{"compound": "baddeleyite-type NbON", "space_group": "P21/c", "system": "C on N's site", "method": "r2SCAN with HSE06 band edges", "remark": "further charges may be stable", "(3+/−) defect level above the top of the valence band [eV]": 1.35, "(3+/−) defect level below the bottom of the conduction band [eV]": 1.41}
{"compound": "β-zirconium", "space_group": "Im-3m, No. 229", "system": "(110) facet, top layer Zr, then Zr", "method": "r2SCAN", "work function φ [eV]": 4.23, "measured": "Zr (β (bcc), Im-3m): work function = 4 eV (polycrystal)"}
{"compound": "Ti4SiC2", "space_group": "Cmcm", "system": "neutral Ti vacancy, site 4c at 0 0.42 0.25, Ti-rich", "method": "r2SCAN", "defect formation energy (no ionic relaxation) [eV]": 4.29}
{"compound": "HZO (HfZrO4)", "space_group": "Pc, No. 7", "system": "aluminum incorporated on the zirconium sublattice paired with yttrium incorporated on the hafnium sublattice (AlZr–YHf), modeled as an ordered alloy", "method": "PBE0", "remark": "the host may rearrange around Al_Zr–Y_Hf(+1); the host may rearrange around Al_Zr(+1)", "complex binding energy for Al_Zr^{+} + Y_Hf^{0} ⇌ (Al_Zr-Y_Hf)^{+} (positive if bound) [eV]": 1.35}
{"compound": "CuAlCOCl4", "space_group": "P-1, No. 2", "system": "(011) facet, top layer O (out of OCl), then C, Cl (out of OCl) and Cu, from the bulk band edges", "method": "r2SCAN+rVV10", "E_vac − E_CBM [eV]": 2.66}
{"compound": "Ca2MnGaO5", "space_group": "Ima2, No. 46", "system": "(010) facet, top layer a half-occupied layer of O, then O", "method": "r2SCAN", "surface formation energy [J/m2]": 1.20}
{"compound": "Zr2V3Ru", "space_group": "P63/mmc, No. 194", "system": "(10-11) facet, top layer ZrV, then Ru and, on the other side, top layer Zr, then 2 V", "method": "r2SCAN", "average surface energy [J/m2]": 2.53, "tensile surface stress averaged over both faces and all in-plane directions [N/m]": 0.8}
{"compound": "DyCd3", "space_group": "Cmcm", "system": "(010) surface, ending in Cd over Dy", "method": "r2SCAN", "work function φ [eV]": 3.53}
{"compound": "alpha-Al2O3", "space_group": "R-3c", "system": "C on Al's site next to C on O's site", "method": "PBE0", "remark": "the host may rearrange around C_Al–C_O(+7); C_Al–C_O(+7) may not be converged; C_Al–C_O(+5) may not be converged; the host may rearrange around C_Al–C_O(+5); a level of C_Al–C_O may be missing", "(7+/5+) defect level above the top of the valence band [eV]": 0.42}
{"compound": "silicon carbide (SiC)", "space_group": "P63mc, No. 186", "system": "boron incorporated on the silicon sublattice (BSi), 2b site (1/3, 2/3, 0.06)", "method": "HSE06", "(0/−) defect level above the top of the valence band [eV]": 0.27, "(0/−) defect level below the bottom of the conduction band [eV]": 2.60, "measured": "SiC (6H, P63mc): defect level above the valence band = 0.698 eV (for B, acceptor), defect level above the valence band = 0.3 eV (for B, acceptor, shallow level)"}
{"compound": "Sc11Ge10", "space_group": "I4/mmm, No. 139", "system": "neutral germanium-site vacancy (VGe), 8h position, fractional coordinates 0.38, 0.38, 0, under germanium-rich conditions", "method": "r2SCAN", "defect formation energy (no ionic relaxation) [eV]": 0.85, "Δμ_tot [Bohr magnetons]": 0.0}
{"compound": "HfTi4Bi4", "space_group": "I4/m, No. 87", "system": "(100) facet, top layer Bi, then Ti", "method": "r2SCAN", "surface formation energy [J/m2]": 0.64}
{"compound": "Ni2Se2BrCl", "space_group": "Pmm2, No. 25", "method": "r2SCAN+rVV10", "layer-to-layer distance in the crystal [Å]": 7.06, "nearest atom-pair distance across the interlayer gap [Å]": 3.64}
{"compound": "arsenic dioxide (AsO2)", "space_group": "Pnma, No. 62", "system": "(101) facet, top layer As, then 2 O, from the bulk band edges", "method": "HSE06", "E_vac − E_CBM [eV]": 2.95}
{"compound": "rhombohedral perovskite lanthanum aluminate", "system": "hafnium incorporated on the aluminum sublattice paired with an aluminum-site vacancy (HfAl–VAl)", "method": "HSE06", "remark": "the host may rearrange around Hf_Al–v_Al(+1)", "complex binding energy for Hf_Al^{+} + V_Al^{0} ⇌ (Hf_Al-V_Al)^{+} (positive if bound) [eV]": -0.06}
{"compound": "Al7BN8", "space_group": "Cm", "system": "V on Al's site, site 4b at 0.34 0.24 0.17", "method": "HSE06", "300 K emission peak width (FWHM) for capture of a CBM electron by the +1 charge state [eV]": 0.69}
{"compound": "YRhO3", "space_group": "Pnma, No. 62", "system": "(100) facet, top layer 2 O, then Y, from the bulk band edges", "method": "HSE06", "E_vac − E_CBM [eV]": 3.04}
{"compound": "D019 Co3Pt", "system": "dilute Sn solute", "method": "r2SCAN", "remark": "it replaces Pt; with a chemical potential of -0.47 eV for the replaced atom", "solution energy referenced to the solute's elemental chemical potential [eV]": 0.71}
{"compound": "rock-salt CaSe", "space_group": "Fm-3m", "system": "interstitial Se", "method": "r2SCAN+rVV10 with HSE06 band edges", "zero-phonon transition energy for electron capture by the q = +1 defect [eV]": 2.65, "relaxation energy for electron capture in charge state +1 [eV]": 0.37, "average phonon energy for electron capture in charge state +1 [meV]": 28, "S (Huang–Rhys, lower bound) for e⁻ capture at q = +1": 13.3, "classical barrier height Eb for radiationless electron capture at defect charge +1 [eV]": 3.54, "photoluminescence peak energy for radiative recombination of a conduction-band electron with the defect in charge state +1 [eV]": 2.29}
{"compound": "hexagonal gallium(II) sulfide", "system": "(0001) facet, top layer S, then Ga", "method": "r2SCAN+rVV10", "cleavage energy Ecl [meV Å⁻²]": 16.3, "mean tensile surface stress (τ11 + τ22)/2 [N/m]": 0.0}
{"compound": "cubic barium titanate", "system": "(110) facet, top layer a half-occupied layer of O, then BaTiO", "method": "r2SCAN", "outward displacement of the outermost O atoms relative to the slab centre [Å]": -0.22}
{"compound": "Ag2ZnZr2F14", "space_group": "C2/m, No. 12", "system": "(100) facet, top layer AgF3, then Zr, from the bulk band edges", "method": "r2SCAN", "ionization energy [eV]": 8.43}
{"compound": "Mg2HfO4", "space_group": "C2/m, No. 12", "system": "nitrogen incorporated on the oxygen sublattice (NO), crystallographic site 4i, (x, y, z) = (0.45, 0, 0.21)", "method": "HSE06", "(+/0) defect level above the top of the valence band [eV]": 1.00, "(+/0) defect level below the bottom of the conduction band [eV]": 4.48, "(0/−) defect level above the top of the valence band [eV]": 2.33, "(0/−) defect level below the bottom of the conduction band [eV]": 3.15}
{"compound": "CuPSe3", "space_group": "C2/m, No. 12", "method": "r2SCAN+rVV10", "theoretical Eg (1L) [eV]": 0.28, "theoretical monolayer direct band gap [eV]": 0.40}